formula; symmetry; system; theory; remark; result
ordered In₀.₇₅Al₀.₂₅As; P4̄3m, #215; Sb_Al center, ordered phase of the alloy; DD-RSH-CAM; -; PL FWHM (300 K, hole capture, initial charge +1) 0.26 eV
dissociation of SeHCl into SeH and Cl in the gas phase; -; -; PBE0-D3(BJ)//ωB97X-D3(BJ); not checked against measurements; bond dissociation energy (BDE) at 0 K 2.55 eV
the reaction MoO(CH2CHCH2)* → Mo(CH2CHCH2)* + O* on Mo(321); -; -; RPBE//rev-vdW-DF2; this method puts whole depositions too far uphill; surface reaction energy ΔE, each adsorbate in its own cell -0.22 eV
2×1-reconstructed clean Si(001) surface at +3.0% biaxial in-plane strain; -; reaction Ga (adatom) + Si (top layer) → Ga (top layer) + Si (adatom) (incorporation of an adatom), slab model with a 2.51 nm² lateral cell; RPBE//r²SCAN+rVV10; "not checked against measurements; a bare dimer is flat rather than buckled in some state; includes a rearrangement of the surface; its electronic state is in doubt; on this stretched face a flat dimer may be lower"; incorporation energy (negative if favorable) 0.32 eV